DFT results

[DFT (PBEsol)] PdNbY (I4mm), (110) surface, 6.8 Å film: electron work function = 3.4 eV
[MACE-MPA-0 (machine-learned potential)] polar orthorhombic HfO2 (Pca21), (100) surface, 10.4 Å film: surface energy σ = 1.1 J m⁻²
[DFT (PBEsol)] wurtzite GaN (P63mc), neutral interstitial hydrogen (H_i), 36-atom cell: calculated largest spacing between adjacent energy levels near the Fermi level = 1.819 eV, calculated energy gap between occupied and unoccupied states = 0.000 eV [lab value: undoped GaN (wurtzite, P63mc): band gap 3.42 eV (300 K)]
[WC] Ta4NbHfSi12 (I222) (remark: doubtful: it includes the strain energy of another functional's geometry): E_form = -0.6 eV/atom
[DFT (PBE)] Ga2O3, thin (0001)-oriented layer, about 9 Å thick, with Al for the outermost Ga: EA = 3.7 eV
[PET-MAD-S 1.6 (machine-learned potential)] ZnCu2O4 (Fddd), cadmium replacing copper (Cd_Cu), 1 in 8: substitutional energy = 0.3 eV
[r2SCAN+SOC] PtIrGeSi (Pmc21), (010) surface, 18.2 Å film: electron work function = 4.9 eV
[DFT (PBEsol)] TaWMo (I4mm), (100) surface, 9.5 Å film: electron work function = 4.3 eV
[DFT (r2SCAN)] PdSeS (P21/c), bromine replacing sulfur (Br_S), 1 in 8 (remark: doubtful: it includes the strain energy of another functional's geometry): substitutional energy = 0.9 eV
[DFT (PBEsol)] Zr7Ba2O16 (R-3), tantalum replacing zirconium (Ta_Zr) (6-fold site), 1 in 7: unit-cell parameter a = 6.430 Å, cell length c = 26.96 Å, average distance from the dopant site to its 6 nearest neighbors = 2.016 Å, relative change in volume per atom = -1.283 %
[DFT (LDA)] ordered ScZnIn0.5Ga0.5O4 (Cm): direction-averaged hole mass mh (harmonic mean) = 1.908 m_e
[DFT (PBE)] AlSb (F-43m), neutral vacancy on the aluminum sublattice (V_Al), 32-atom cell (remark: doubtful: the moment doesn't fit the electron count, so bands are partly filled on this k-mesh): total spin moment ms of the cell = 1.845 μB, max. atomic spin moment ms = 0.122 μB
[DFT (r2SCAN)] HfNb2 (P-3m1): electronic DOS in a window of about ±0.4 eV centered on the Fermi energy = 1.383 states/eV per atom
[DFT (PBE)] NaNbO3 (R3c), P substituting for O, 1 in 18 (remark: doubtful: the moment doesn't fit the electron count, so bands are partly filled on this k-mesh): total spin moment ms of the cell = 0.680 μB, max. atomic spin moment ms = 0.274 μB
[revTPSS] ordered Al0.4In0.4Ga0.2As0.4Sb0.6 (Pm) (remark: doubtful: it includes the strain energy of another functional's geometry): enthalpy of mixing ΔH_mix from the Cm end members In4GaAs2Sb3 and Al4GaAs2Sb3 = 5.584 meV/atom
[DFT (r2SCAN)] ZrCdCSe (P3m1), (11-20) surface, 4.0 Å film: IP = 4.2 eV
[DFT (PBEsol)] δ-PbCsI3 (Pnma), (010) surface, 4.8 Å film: mean nearest-neighbour (NN) spacing = 3.132 Å, extent of the slab's atomic coordinates along the surface normal = 5.333 Å, minimum nearest-neighbour distance = 2.939 Å
[SevenNet-l3i5 (machine-learned potential)] In2AlN3 (Cmc21), neutral In-on-Al antisite, 36-atom cell, from the pure elements: energy of formation = 3.3 eV
[r2SCAN+rVV10] 2H-ZnS, neutral vacancy on the zinc sublattice (V_Zn), 36-atom cell (remark: doubtful: the moment doesn't fit the electron count, so bands are partly filled on this k-mesh): total spin moment ms of the cell = 1.248 μB, max. atomic spin moment ms = 0.141 μB
[DFT (PBEsol)] Ge2BiSbTe5 (Cm), (010) surface, 6.0 Å film: IP = 4.5 eV
[DFT (PBEsol)] ordered CuIn0.5Al0.5O2 (R-3m), neutral vacancy on the indium sublattice (V_In), 32-atom cell: total spin moment ms of the cell = 3 μB, max. atomic spin moment ms = 0.218 μB
[r2SCAN+D4] BiSbSe2Te (R3m), ultrathin sheet, 3 layers (remark: doubtful): IP = 5.4 eV
[DFT (PBE)] TaSi4C5 (P3m1), neutral vacancy on the carbon sublattice (V_C) (site 1 of 5), 40-atom cell: mean radial shift ⟨Δr⟩ of the defect's first neighbours (negative if inward) = -0.169 Å, maximum atomic displacement in the host lattice = 0.195 Å
[RPBE+D3] ordered Mg0.5Zn0.5O (R-3m), (10-10) surface, 5.3 Å film (remark: doubtful: it includes the strain energy of another functional's geometry): surface energy σ = 1.7 J m⁻²